{"formula": "monoclinic ScZrCoGe2", "sg": "#12", "xc": "PET-OMat-S (machine-learned potential)", "shear modulus (VRH average) [GPa]": 68.55, "Hill-averaged Young's modulus [GPa]": 173.7, "Hill-averaged Poisson ratio": 0.267}
{"formula": "tetragonal Zr2NbPd", "sg": "#123", "xc": "PET-OMAD-S (machine-learned potential)", "shear modulus (VRH average) [GPa]": 37.58, "Hill-averaged Young's modulus [GPa]": 102.6, "elastic stiffness coefficient c11 [GPa]": 163.6, "elastic stiffness coefficient c12 [GPa]": 123.2, "elastic stiffness coefficient c13 [GPa]": 99.88, "elastic stiffness coefficient c33 [GPa]": 169.5}
{"formula": "monoclinic Ba2GeNAs", "sg": "#11", "xc": "PET-MAD-S 1.6 (machine-learned potential)", "shear modulus (VRH average) [GPa]": 21.97, "Hill-averaged Young's modulus [GPa]": 56.45, "Hill-averaged Poisson ratio": 0.284, "polycrystalline longitudinal elastic wave velocity v_l [km s⁻¹]": 3.665, "v_t (polycrystal) [km s⁻¹]": 2.011, "elastic Debye temperature θ_D [K]": 223.4}
{"formula": "monoclinic Ni6Au2Sn7Pb5", "sg": "#6", "xc": "PET-OMat-S (machine-learned potential)", "shear modulus (VRH average) [GPa]": 25.82, "Hill-averaged Young's modulus [GPa]": 69.13, "maximum zone-centre vibrational frequency of the computational cell [1/cm]": 176.9, "Ni3AuSn6–Ni3AuPb6 mixing energy (R-3m endmembers as reference) [meV atom⁻¹]": 17.25, "Hill-averaged Poisson ratio": 0.339, "polycrystalline longitudinal elastic wave velocity v_l [km s⁻¹]": 3.253}
{"formula": "ScPdAu4", "sg": "C2/m", "xc": "PET-OMAD-S (machine-learned potential)", "shear modulus (VRH average) [GPa]": 44.10, "Hill-averaged Young's modulus [GPa]": 121.0, "Hill-averaged Poisson ratio": 0.371, "polycrystalline longitudinal elastic wave velocity v_l [km s⁻¹]": 3.724, "v_t (polycrystal) [km s⁻¹]": 1.685, "elastic Debye temperature θ_D [K]": 221.1}
{"formula": "orthorhombic Mo2W2PdPt7", "sg": "#25", "xc": "PET-OMat-S (machine-learned potential)", "shear modulus (VRH average) [GPa]": 116.7, "Hill-averaged Young's modulus [GPa]": 305.1, "maximum zone-centre vibrational frequency of the computational cell [1/cm]": 201.1, "MoWPt4–MoWPd4 mixing energy (Pmmn endmembers as reference) [meV atom⁻¹]": -4.284, "Hill-averaged Poisson ratio": 0.307, "polycrystalline longitudinal elastic wave velocity v_l [km s⁻¹]": 4.788}
{"formula": "orthorhombic CaSiO3", "sg": "#63", "xc": "rigid-ion Morse (force field)", "shear modulus (VRH average) [GPa]": 114.0, "Hill-averaged Young's modulus [GPa]": 289.8, "Hill-averaged Poisson ratio": 0.271, "polycrystalline longitudinal elastic wave velocity v_l [km s⁻¹]": 9.633, "v_t (polycrystal) [km s⁻¹]": 5.402, "elastic Debye temperature θ_D [K]": 834.4, "expt.": "CaSiO3 (wollastonite, P-1): longitudinal speed of sound = 7.48 km/s, transverse speed of sound = 4.26 km/s, Debye temperature = 594 K (from elastic constants)"}
{"formula": "CoPt2Ni", "sg": "Pmm2", "xc": "PET-OMat-S (machine-learned potential)", "shear modulus (VRH average) [GPa]": 78.04, "Hill-averaged Young's modulus [GPa]": 207.0, "Hill-averaged Poisson ratio": 0.327, "polycrystalline longitudinal elastic wave velocity v_l [km s⁻¹]": 4.398, "v_t (polycrystal) [km s⁻¹]": 2.232, "elastic Debye temperature θ_D [K]": 313.1}
{"formula": "orthorhombic Ni5PdGe3", "sg": "#38", "xc": "MACE-MPA-0 (machine-learned potential)", "shear modulus (VRH average) [GPa]": 47.66, "Hill-averaged Young's modulus [GPa]": 130.2, "maximum zone-centre vibrational frequency of the computational cell [1/cm]": 268.8, "Pd2Ge–Ni2Ge mixing energy (P-62m endmembers as reference) [meV atom⁻¹]": 34.60, "Hill-averaged Poisson ratio": 0.366, "polycrystalline longitudinal elastic wave velocity v_l [km s⁻¹]": 4.981}
{"formula": "monoclinic BaScAuSe3", "sg": "#11", "xc": "PET-MAD-S 1.6 (machine-learned potential)", "shear modulus (VRH average) [GPa]": 25.15, "Hill-averaged Young's modulus [GPa]": 64.24, "Hill-averaged Poisson ratio": 0.277, "polycrystalline longitudinal elastic wave velocity v_l [km s⁻¹]": 3.526, "v_t (polycrystal) [km s⁻¹]": 1.958, "elastic Debye temperature θ_D [K]": 219.2}
{"formula": "tetragonal H8N2IBr", "sg": "#99", "xc": "rev-vdW-DF2", "shear modulus (VRH average) [GPa]": 8.59, "Hill-averaged Young's modulus [GPa]": 21.04, "H4NI–H4NBr mixing energy (P4/nmm endmembers as reference) [meV atom⁻¹]": 3.962, "Hill-averaged Poisson ratio": 0.225}
{"formula": "tetragonal Co4Ga3Ge", "sg": "#123", "xc": "PET-OMat-S (machine-learned potential)", "shear modulus (VRH average) [GPa]": 46.01, "Hill-averaged Young's modulus [GPa]": 126.0, "elastic stiffness coefficient c11 [GPa]": 196.5, "elastic stiffness coefficient c12 [GPa]": 142.4, "elastic stiffness coefficient c13 [GPa]": 147.3, "elastic stiffness coefficient c33 [GPa]": 186.9}
{"formula": "monoclinic Sc6N5", "sg": "#12", "xc": "MACE-MPA-0 (machine-learned potential)", "shear modulus (VRH average) [GPa]": 119.0, "Hill-averaged Young's modulus [GPa]": 281.8, "Hill-averaged Poisson ratio": 0.184, "polycrystalline longitudinal elastic wave velocity v_l [km s⁻¹]": 8.715, "v_t (polycrystal) [km s⁻¹]": 5.423, "elastic Debye temperature θ_D [K]": 763.1}
{"formula": "tetragonal Co2Ni", "sg": "#141", "xc": "PET-OMat-S (machine-learned potential)", "shear modulus (VRH average) [GPa]": 95.07, "Hill-averaged Young's modulus [GPa]": 242.3, "elastic stiffness coefficient c11 [GPa]": 251.0, "elastic stiffness coefficient c12 [GPa]": 133.4, "elastic stiffness coefficient c13 [GPa]": 147.6, "elastic stiffness coefficient c33 [GPa]": 251.4}
{"formula": "tetragonal Sc2Ti2Ni7Pd5", "sg": "#121", "xc": "MACE-MPA-0 (machine-learned potential)", "shear modulus (VRH average) [GPa]": 72.61, "Hill-averaged Young's modulus [GPa]": 189.3, "maximum zone-centre vibrational frequency of the computational cell [1/cm]": 249.5, "ScTiPd6–ScTiNi6 mixing energy (P4/mmm endmembers as reference) [meV atom⁻¹]": 56.58, "Hill-averaged Poisson ratio": 0.303, "polycrystalline longitudinal elastic wave velocity v_l [km s⁻¹]": 5.500}
{"formula": "monoclinic CsTiTe2", "sg": "#15", "xc": "HSE06", "shear modulus (VRH average) [GPa]": 5.48, "Hill-averaged Young's modulus [GPa]": 14.09, "highest spin magnetic moment among all atomic sites [μ_B]": 1.000, "Hill-averaged Poisson ratio": 0.284, "polycrystalline longitudinal elastic wave velocity v_l [km s⁻¹]": 2.087, "v_t (polycrystal) [km s⁻¹]": 1.146}